DFT results

| crystal | symmetry | case | functional | remark | result |
|---|---|---|---|---|---|
| wurtzite-stannite Cu2MnGeSe4 | - | - | DFT-PBEsol | doubtful: the moment doesn't fit the electron count, so bands are partly filled on this k-mesh | density of states within about 0.4 eV of the Fermi energy 0.182 states/eV per atom; electron spin polarization in an energy window around EF -20.78 %; largest atomic spin magnetic moment 4.087 Bohr magnetons |
| hexagonal MnCoGe | P6_3/mmc, no. 194 | Bi substituting for Mn, 1 out of 12 | r2SCAN+rVV10 | - | density of states within about 0.4 eV of the Fermi energy 0.535 states/eV per atom; electron spin polarization in an energy window around EF -16.06 %; M_tot per cell 43.76 Bohr magnetons; largest atomic spin magnetic moment 4.159 Bohr magnetons |
| Cu2Ag4ZnO8 | I4/mmm, no. 139 | - | DFT-PBEsol | - | density of states within about 0.4 eV of the Fermi energy 0.458 states/eV per atom |
| Sc3GaAl2N6 | P3m1, no. 156 | C substituting for N (site 6 of 6), 1 out of 18 | BEEF-vdW | doubtful: it includes the strain energy of another functional's geometry | substitutional energy 3.54 eV |
| Li2TeCl6 | P-31m, no. 162 | neutral Cl vacancy, 27-atom supercell | DFT (LDA) | - | M_tot per cell 1 Bohr magnetons; largest atomic spin magnetic moment 0.340 Bohr magnetons |
| HfTiSnS6 | Cm, no. 8 | nanosheet, thickness 1 layer | DFT (LDA) | doubtful: it includes the strain energy of another functional's geometry | heat of formation -1.13 eV per atom |
| NiZrF6 | R-3, no. 148 | neutral Zr vacancy, 32-atom supercell | DFT-r2SCAN | doubtful | M_tot per cell 6 Bohr magnetons; largest atomic spin magnetic moment 1.850 Bohr magnetons |
| CdHg2Se3 | Cmc2_1, no. 36 | - | DFT-r2SCAN | - | heat of formation -0.40 eV per atom |
| spinel Mg2VO4 | - | Sc substituting for vanadium, 1 out of 4 | DFT-PBEsol | - | density of states within about 0.4 eV of the Fermi energy 0.281 states/eV per atom; electron spin polarization in an energy window around EF 85.80 %; M_tot per cell 2 Bohr magnetons; largest atomic spin magnetic moment 0.686 Bohr magnetons |
| Ir2Ni4In2C | P4/mmm, no. 123 | neutral antisite In on the Ir sublattice, 36-atom simulation cell, with respect to the elemental phases | DFT-HSE06 | doubtful: it includes the strain energy of another functional's geometry | formation energy 1.57 eV |
| La3RhNi2Sn3 | P-62m, no. 189 | - | DFT-PBEsol | - | lowest Γ-point phonon frequency excluding acoustic modes (imaginary reported as negative) 83.41 1/cm |
| Y8Ru | P-62m | - | vdW-DF-cx | - | density of states within about 0.4 eV of the Fermi energy 1.300 states/eV per atom |
| Hf3Si2 | P4/mbm, no. 127 | Mo substituting for Si, 1 out of 12 | PET-OMat-S (machine-learned potential) | - | substitutional energy 3.12 eV |
| Hf4AlC2Te | P-6m2 | (11-20) surface, 8.4 Å film | r2SCAN+SOC | doubtful: it includes the strain energy of another functional's geometry | surface energy σ 1.85 J/m² |
| RbNbOBr4 | C2, no. 5 | Sr substituting for Rb, 1 out of 4 | r2SCAN+D3(BJ) | - | lattice parameter a 13.24 Å; b 4.045 Å; c-axis length 7.587 Å; average bond length at the dopant site (8 nearest neighbors) 3.239 Å; relative change in mean atomic volume -2.499 % |
| TaW2Mo2 | R-3m, no. 166 | - | DFT-PBEsol | - | heat of formation -0.07 eV per atom |